DFT results

MS2 predicts that a Sc dopant on a Ti site (Sc_Ti) (site 1 of 2) in C5 Si3 Ti2 [P3m1, trigonal] (1 in 6) has a net μ_spin per cell of 0.920 μB and a maximum site-projected spin moment of 0.100 μB.
PBEsol predicts that a neutral Fe-on-Si antisite (Fe_Si) in ordered FeSi₀.₇₅Ge₀.₂₅ [R3, rhombohedral] (32-atom cell) (remark: doubtful: the moment doesn't fit the electron count, so bands are partly filled on this k-mesh) has a net μ_spin per cell of 4.159 μB and a maximum site-projected spin moment of 2.143 μB.
PBE gives a neutral Ca vacancy in rock-salt CaS [Fm-3m] (32-atom cell) (remark: doubtful: the moment doesn't fit the electron count, so bands are partly filled on this k-mesh) a net μ_spin per cell of 1.246 μB and a maximum site-projected spin moment of 0.088 μB.
PBE predicts that Bi substituting for S in 2H-MoS2 [P63/mmc] (under +3.6% of biaxial strain in the (0001) plane, 1 in 16) (remark: doubtful: the moment doesn't fit the electron count, so bands are partly filled on this k-mesh) has a net μ_spin per cell of 0.813 μB and a maximum site-projected spin moment of 0.166 μB.
PBEsol predicts that a Ge dopant on a Ga site (Ge_Ga) in ordered Ga₀.₅Al₁.₅O₃ [R3, rhombohedral] (1 in 4) has a net μ_spin per cell of 0.997 μB and a maximum site-projected spin moment of 0.204 μB.
r2SCAN gives an O dopant on a N site (O_N) in willemite-II silicon nitride (6.25% O) (remark: doubtful) a net μ_spin per cell of 0.343 μB and a maximum site-projected spin moment of 0.020 μB.
PBE+D3 predicts that a neutral In-on-Te antisite (next to 3 Ga) in InGa3Te2Se2 [P3m1] (32-atom cell) (remark: doubtful) has a net μ_spin per cell of 0.134 μB and a maximum site-projected spin moment of 0.033 μB.
WC gives a Pb dopant on a Ga site (Pb_Ga) in Al2 Ga1 In1 N4 [P4̄2m, tetragonal] (1 in 4) a net μ_spin per cell of 0.926 μB and a maximum site-projected spin moment of 0.130 μB.
PBEsol predicts that a neutral interstitial F atom (Fᵢ) in magnesium oxide [Fm3̄m, cubic] (54-atom cell) has a net μ_spin per cell of 1 μB and a maximum site-projected spin moment of 0.567 μB.
PBEsol gives a neutral Zr vacancy (V_Zr) in zirconia [Pca2₁, orthorhombic] (24-atom cell) a net μ_spin per cell of 4 μB and a maximum site-projected spin moment of 0.814 μB.
LDA gives N substituting for O in calcite-type InBO3 [R-3c] (1 in 24) a net μ_spin per cell of 1 μB and a maximum site-projected spin moment of 0.877 μB.
vdW-DF predicts that a neutral Mg vacancy (V_Mg) (site 2 of 3) in ordered Mg₀.₅Zn₀.₅Se [P3m1, trigonal] (36-atom cell) (remark: doubtful: the moment doesn't fit the electron count, so bands are partly filled on this k-mesh) has a net μ_spin per cell of 1.156 μB and a maximum site-projected spin moment of 0.273 μB.
HSE03 gives Co1 Ge4 Si11 [Cm, monoclinic] (close pair) (remark: doubtful) a net μ_spin per cell of 2.001 μB.
PBEsol predicts that a Ti dopant on an Al site (Ti_Al) (site 3 of 3) in ordered Al₀.₅Ga₀.₅N [P3m1, trigonal] (16.7% Ti) (remark: doubtful: the moment doesn't fit the electron count, so bands are partly filled on this k-mesh) has a net μ_spin per cell of 0.531 μB and a maximum site-projected spin moment of 0.258 μB.
PBE gives a Sb dopant on a Se site (Sb_Se) (site 1 of 6) in Hf1 Se6 Sn1 Zr1 [P3m1, trigonal] (1 in 24) (remark: doubtful) a net μ_spin per cell of 0.000 μB and a maximum site-projected spin moment of 0.000 μB.
r2SCAN predicts that Sb substituting for Ge in GeSi2O6 [C2] (1 in 4) has a net μ_spin per cell of 1 μB and a maximum site-projected spin moment of 0.191 μB.
RPBE gives a neutral Zn vacancy (V_Zn) in Al1 Ga3 O8 Zn2 [R3̄m, rhombohedral] (28-atom cell) a net μ_spin per cell of 2 μB and a maximum site-projected spin moment of 0.492 μB.
LDA predicts that Ti substituting for Sb (site 2 of 4) in Sb4S5Se [P1] (1 in 12) (remark: doubtful) has a net μ_spin per cell of 0.000 μB and a maximum site-projected spin moment of 0.000 μB.
PBEsol gives a W dopant on an I site (W_I) in lithium iodate [P3, trigonal] (1 in 6) a net μ_spin per cell of 0.993 μB and a maximum site-projected spin moment of 0.168 μB.
PBEsol predicts that a neutral Hf vacancy (V_Hf) (4-fold site) in Au1 Co1 Hf2 Sn2 [R3m, rhombohedral] (24-atom cell) (remark: doubtful: the moment doesn't fit the electron count, so bands are partly filled on this k-mesh) has a net μ_spin per cell of 0.670 μB and a maximum site-projected spin moment of 0.541 μB.
PBE gives a neutral Al vacancy (V_Al) in cubic aluminum phosphide (32-atom cell) (remark: doubtful: the moment doesn't fit the electron count, so bands are partly filled on this k-mesh) a net μ_spin per cell of 1.889 μB and a maximum site-projected spin moment of 0.170 μB.
PBEsol gives a neutral native Br interstitial (Brᵢ) in cubic rubidium hexabromotellurate (36-atom cell) a net μ_spin per cell of 1 μB and a maximum site-projected spin moment of 0.370 μB.
LDA gives a neutral Na vacancy (V_Na) (site 2 of 6) in Na6 O8 Sn1 W1 [P2, monoclinic] (32-atom cell) a net μ_spin per cell of 1 μB and a maximum site-projected spin moment of 0.223 μB.
WC gives a Ti dopant on an In site (Ti_In) in In1 Na1 Se2 [R3̄m, rhombohedral] (14.3% Ti) (remark: doubtful) a net μ_spin per cell of 1 μB.
r2SCAN predicts that a N dopant on an O site (N_O) (site 4 of 4) in ordered Sn₀.₂₅Si₀.₇₅O₂ [P2/m, monoclinic] (12.5% N) has a net μ_spin per cell of 1 μB and a maximum site-projected spin moment of 0.589 μB.
PBEsol gives a P dopant on an O site (P_O) in anatase-type tin dioxide (1 in 20) a net μ_spin per cell of 1 μB and a maximum site-projected spin moment of 0.444 μB.
PBE predicts that a Bi dopant on a Sn site (Bi_Sn) in Ge1 Hf1 O8 Si1 Sn1 [Imm2, orthorhombic] (1 in 4) (remark: doubtful) has a net μ_spin per cell of 0.926 μB.
PBE gives a neutral interstitial B atom (Bᵢ) in chromium(III) sulfide [R3̄, rhombohedral] (30-atom cell) (remark: doubtful) a net μ_spin per cell of 1 μB.
r2SCAN+D3(BJ) gives a neutral Cs vacancy in CsVBr3 [P63/mmc] (30-atom cell) (remark: not the ground state) a net μ_spin per cell of 17 μB and a maximum site-projected spin moment of 2.441 μB.
PBEsol predicts that a P dopant on a Te site (P_Te) (site 3 of 3) in a sheet of ordered Sb₂Se₁.₅Te₁.₅ (1 in 6) (remark: doubtful) has a net μ_spin per cell of 0.070 μB and a maximum site-projected spin moment of 0.006 μB.
r2SCAN+D3(BJ) predicts that an Al dopant on a C site (Al_C) in C1 Cs1 N1 S1 [Pnma, orthorhombic] (1 in 8) has a net μ_spin per cell of 1 μB and a maximum site-projected spin moment of 0.572 μB.
PBEsol predicts that a neutral Ge vacancy (V_Ge) in alpha-quartz germanium dioxide [P3₁21, trigonal] (27-atom cell) has a net μ_spin per cell of 4 μB.